Simulation summary

cubic KNbO<sub>3</sub>, at 8 GPa by LAK (remark: doubtful) → average electron effective mass 0.43 m_0
Al<sub>3</sub>Ga<sub>3</sub>S<sub>6</sub>TeSe<sub>2</sub> (Cm, no. 8), +1% biaxial strain in the (001) plane by hybrid DFT (HSE06) → average electron effective mass 0.27 m_0
N (C2/c, no. 15), at 2 GPa by DFT (LDA) → average electron effective mass 1.69 m_0
ordered IrAsTe<sub>0.25</sub>S<sub>0.75</sub> (R3, no. 146) by DFT-PBEsol → average electron effective mass 0.58 m_0
CdZrF<sub>6</sub> (Cmme, no. 67) by HLE16 (remark: doubtful) → average electron effective mass 1.66 m_0
Sr<sub>2</sub>LaTaO<sub>6</sub> (R-3, no. 148), on the lattice of Ca2LaTaO6 by DFT-PBEsol → average electron effective mass 0.72 m_0
YSeO<sub>3</sub>F (P-1, no. 2) by vdW-DF-cx → average electron effective mass 2.05 m_0
C<sub>2</sub>H<sub>4</sub>O<sub>2</sub>SSe (Pc, no. 7), -3% uniaxial strain along [010] by rVV10 → average electron effective mass 1.05 m_0
SrCaMgPAs (Cmc21), +3.6% biaxial strain in the (100) plane, other dimensions held by GLLB-SC (remark: doubtful) → average electron effective mass 0.22 m_0
C<sub>4</sub>H<sub>8</sub>CuN<sub>2</sub>O<sub>4</sub> (P2<sub>1</sub>/c, no. 14), at 6 GPa by r2SCAN+D3(BJ) (remark: doubtful) → average electron effective mass 3.06 m_0
RbLiHfF<sub>6</sub> (P312, no. 149) by DFT (r2SCAN) → average electron effective mass 0.63 m_0
PbZnSSe (P6<sub>3</sub>mc, no. 186) by BEEF-vdW → average electron effective mass 0.45 m_0
TiBi2RuO6 (R3) by DFT-PBEsol → average electron effective mass 0.27 m_0
CsKSe (P4/nmm) by hybrid DFT (HSE06) → average electron effective mass 0.29 m_0
GaAlSTeSe (P1, no. 1), -1.5% biaxial strain in the (100) plane, other dimensions held by DFT (r2SCAN) → average electron effective mass 0.33 m_0
Hf<sub>2</sub>CN<sub>4</sub> (P-3m1, no. 164), +3% biaxial strain in the (0001) plane, other dimensions held by GLLB-SC → average electron effective mass 0.90 m_0
RbBaCl<sub>3</sub> (P4/mbm, no. 127) by vdW-DF-cx → average electron effective mass 0.44 m_0
ordered WS<sub>1.5</sub>Se<sub>0.5</sub> (Cm, no. 8), -1.2% biaxial strain in the (100) plane by r2SCAN+rVV10 (remark: doubtful) → average electron effective mass 0.50 m_0
Hf<sub>2</sub>FePtSb<sub>2</sub> (I-42d, no. 122), +2.4% biaxial strain in the (001) plane by hybrid DFT (HSE06) (remark: doubtful: two programs disagree under PBEsol) → average electron effective mass 0.82 m_0
Al<sub>4</sub>ZrTi<sub>2</sub>O<sub>12</sub> (R-3, no. 148), +1.5% uniaxial strain along [11-20] by DFT-PBEsol (remark: doubtful) → average electron effective mass 2.46 m_0
BaAgLiSe<sub>2</sub> (Cmme, no. 67) by DFT (LDA) → average electron effective mass 0.17 m_0
ordered Hf<sub>0.8</sub>Zr<sub>0.2</sub>Se<sub>2</sub>, sheet, +1.5% biaxial strain in its plane by optPBE-vdW (remark: doubtful) → average electron effective mass 0.41 m_0
CaLa<sub>2</sub>ZrO<sub>6</sub> (R3, no. 146) by DFT-PBEsol → average electron effective mass 0.98 m_0
Cd<sub>4</sub>Mg<sub>3</sub>S<sub>6</sub>Se (R3m, no. 160) by DFT (r2SCAN) → average electron effective mass 0.22 m_0